r2SCAN gives NiMgGe (space group P4/nmm) a phonon-limited in-plane resistivity ρ_ab at 300 K of 16.40 μΩ-cm, a phonon-limited resistivity along the c axis at 300 K of 19.55 μΩ-cm, an e-ph coupling constant of 0.474 and a 300 K electron mean free path of 5.894 nm. r2SCAN predicts that AlInAsSb (space group R3m) has a lowest zone-centre optic mode frequency (negative when imaginary) of 48.91 1/cm, an average κ_L at 300 K of 20.71 W/m·K, a κ_lat ⊥ c at 300 K of 22.16 W/m·K, a c-axis component of the lattice thermal conductivity tensor at 300 K of 17.80 W/m·K and a lattice thermal conductivity (κ_xx + κ_yy + κ_zz)/3 at 300 K with one isotope per element of 20.86 W/m·K. PET-OMat-S (machine-learned potential) predicts that In4NP2Sb (space group P3m1) has a lowest zone-centre optic mode frequency (negative when imaginary) of 28.52 1/cm. HSE06 gives Y2ZrP3 (space group I4/mmm) (+1% biaxial strain in the (001) plane) an atomic volume of 21.3 Å³/atom. WC predicts that Ca3Zn2Ga (space group P4/mmm) (+1% biaxial strain in the (100) plane, other dimensions held) has a DOS within ~0.2 eV of E_F of 0.518 states/eV per atom, a total energy per atom referenced to zero strain of 1.346 meV atom⁻¹ and an average of the two in-plane principal stresses (tension taken as positive) of 0.928 GPa. r2SCAN-L gives Ru2Ir3Ag (space group P4/mmm) a DOS within ~0.2 eV of E_F of 0.886 states/eV per atom. r2SCAN gives KHg2InSe4 (space group I222) (strained +1.5% in shear between [100] and [010]) a lowest zone-centre optic mode frequency (negative when imaginary) of 35.74 1/cm, a mean clamped-ion dielectric constant of 5.796 and an orientationally averaged refractive index in the long-wavelength limit of 2.408. PBEsol gives Cs2GeF2Cl4 (space group I4/mmm) (under biaxial strain of +3% in the (001) plane, other dimensions fixed) a mean clamped-ion dielectric constant of 2.506, an orientationally averaged refractive index in the long-wavelength limit of 1.583 and a refractive index difference n_e − n_o of -0.063.